DFT results

Formula & Case & Functional & Remark & Fermi contact term for ¹¹⁵In [MHz] & ¹¹⁵In hyperfine coupling tensor principal component (smallest in magnitude) [MHz] & ¹¹⁵In hyperfine coupling tensor principal component (intermediate in magnitude) [MHz] & Principal value of A(¹¹⁵In) with the largest magnitude [MHz] \\
\hline
low-density amorphous InGaZnO$_{4}$ (4.75 g/cm³) & In atom (neighbours O at 2.02, 2.11, 2.16 and 2.30 Å; H at 2.37 Å; nearest metal Zn at 2.80 Å; 2.32 Å from the defect) at an O vacancy holding one H (charge 0; as H on metal; the missing O was bonded to 3 In; nearest metals In at 2.2 Å, In at 2.3 Å, In at 2.4 Å, Zn at 3.2 Å and In at 3.7 Å) & DFT-r2SCAN & not checked against measurements; a learned potential made the glass; it may ionize in a larger cell; this method's Ga and In couplings were 30 to 70% too small in two measured radicals; the isotropic part lacks core polarization; this form is never the stable one in HSE06 & 448 & 406 & 412 & 526 \\
amorphous indium gallium zinc oxide with an atomic ratio of In:Ga:Zn = 2:3:1 & In atom (neighbours O at 2.05, 2.09, 2.13, 2.15 and 2.16 Å; nearest metal Zn at 3.03 Å; 2.49 Å from the defect) at an O vacancy holding one H (charge 0; as H on metal; the missing O was bonded to 1 In and 2 Ga; nearest metals Ga at 1.8 Å, Ga at 2.0 Å, In at 2.5 Å, In at 2.6 Å and Ga at 3.5 Å) & LAK on r2SCAN geometries & not checked against measurements; a learned potential made the glass; it may ionize in a larger cell; the isotropic part lacks core polarization; this form is never the stable one in HSE06 & 128 & 127 & 127 & 130 \\
amorphous indium gallium zinc oxide with an atomic ratio of In:Ga:Zn = 1:2:1 & In atom (neighbours O at 2.18, 2.19, 2.19, 2.22, 2.23 and 2.23 Å; nearest metal Ga at 3.12 Å; 3.92 Å from the defect) at an O vacancy with one H 3.8 Å away (charge 0; as H on metal; the missing O was bonded to 1 In and 2 Ga; the metals nearest to the vacant site are In at 1.5 Å, Ga at 1.8 Å, Zn at 2.3 Å, Ga at 2.8 Å and Zn at 3.7 Å) & DFT-r2SCAN & not checked against measurements; a learned potential made the glass; this method's Ga and In couplings were 30 to 70% too small in two measured radicals; the isotropic part lacks core polarization; this form is never the stable one in HSE06 & -30.5 & -30.2 & -30.5 & -31.0 \\
amorphous indium gallium zinc oxide with an atomic ratio of In:Ga:Zn = 4:1:1 & In atom (neighbours O at 2.04, 2.08, 2.15, 2.17 and 2.19 Å; nearest metal Ga at 2.99 Å; 4.38 Å from the defect) at an O vacancy with one H 3.5 Å away (charge 0; as H on metal; the missing O was bonded to 2 In, 1 Ga and 1 Zn; the metals nearest to the vacant site are Zn at 1.9 Å, In at 1.9 Å, Zn at 2.7 Å, In at 2.7 Å and In at 3.5 Å) & LAK on r2SCAN geometries & not checked against measurements; a learned potential made the glass; it may ionize in a larger cell; the isotropic part lacks core polarization; this form is never the stable one in HSE06 & 54.9 & 53.5 & 53.7 & 57.5 \\
amorphous indium gallium zinc oxide with an atomic ratio of In:Ga:Zn = 1:4:1 & In atom (neighbours O at 2.04, 2.06, 2.17, 2.22 and 2.57 Å; nearest metal Ga at 3.23 Å; 4.25 Å from the defect) at an O vacancy holding one H (charge 0; as H on metal; the missing O was bonded to 1 In, 1 Ga and 1 Zn; nearest metals In at 1.9 Å, Ga at 1.9 Å, Zn at 2.3 Å, Ga at 3.5 Å and Ga at 3.7 Å) & DFT-r2SCAN & not checked against measurements; a learned potential made the glass; it may ionize in a larger cell; this method's Ga and In couplings were 30 to 70% too small in two measured radicals; the isotropic part lacks core polarization; this form is never the stable one in HSE06 & 945 & 940 & 943 & 953 \\
amorphous indium gallium zinc oxide with an atomic ratio of In:Ga:Zn = 2:1:3 & In atom (neighbours O at 2.09, 2.12, 2.18, 2.19 and 2.31 Å; H at 2.06 Å; nearest metal Zn at 3.12 Å; 2.06 Å from the defect) at an O vacancy holding one H (charge 0; as H on metal; the missing O was bonded to 1 In and 2 Zn; nearest metals Zn at 1.9 Å, In at 2.2 Å, Zn at 2.2 Å, In at 2.8 Å and Zn at 3.1 Å) & HSE06 on r2SCAN geometries & not checked against measurements; a learned potential made the glass; it may ionize in a larger cell; this method's Ga and In couplings were 30 to 70% too small in two measured radicals; the isotropic part lacks core polarization; this form is never the stable one in HSE06 & 81.4 & 74.2 & 74.8 & 95.1 \\
amorphous In-Zn oxide (In:Zn = 5:1) & In atom (neighbours O at 2.02, 2.14, 2.21, 2.22, 2.37 and 2.51 Å; nearest metal In at 3.25 Å; 4.41 Å from the defect) at an O vacancy with one H 2.5 Å away (charge 0; as H on metal; the missing O was bonded to 3 In and 1 Zn; the metals nearest to the vacant site are In at 2.0 Å, In at 2.4 Å, In at 2.5 Å, In at 2.5 Å and Zn at 3.7 Å) & LAK on r2SCAN geometries & not checked against measurements; a learned potential made the glass; it may ionize in a larger cell; the isotropic part lacks core polarization; this form is never the stable one in HSE06 & 51.4 & 49.2 & 49.7 & 55.4 \\
amorphous indium gallium zinc oxide with an atomic ratio of In:Ga:Zn = 1:1:2 & In atom (neighbours O at 2.10, 2.11, 2.12, 2.39 and 2.48 Å; nearest metal Ga at 2.92 Å; 2.01 Å from the defect) at an O vacancy with one H 4.0 Å away (charge 0; as H on metal; the missing O was bonded to 2 In and 2 Zn; the metals nearest to the vacant site are Ga at 1.8 Å, In at 2.0 Å, Zn at 2.1 Å, Zn at 2.8 Å and Zn at 3.3 Å) & HSE06 on r2SCAN geometries & not checked against measurements; a learned potential made the glass; this method's Ga and In couplings were 30 to 70% too small in two measured radicals; the isotropic part lacks core polarization; this form is never the stable one in HSE06 & 739 & 705 & 709 & 804 \\
amorphous indium gallium zinc oxide with an atomic ratio of In:Ga:Zn = 2:1:1 & In atom (neighbours O at 2.08, 2.15, 2.18, 2.18, 2.22 and 2.30 Å; nearest metal Zn at 2.93 Å; 4.99 Å from the defect) at an O vacancy holding one H (charge 0; as H on metal; the missing O was bonded to 2 In and 1 Ga; nearest metals In at 1.7 Å, Ga at 2.0 Å, In at 2.2 Å, Zn at 3.8 Å and In at 3.9 Å) & DFT-r2SCAN & not checked against measurements; a learned potential made the glass; it may ionize in a larger cell; this method's Ga and In couplings were 30 to 70% too small in two measured radicals; the isotropic part lacks core polarization; this form is never the stable one in HSE06 & 25.7 & 24.5 & 24.7 & 27.8 \\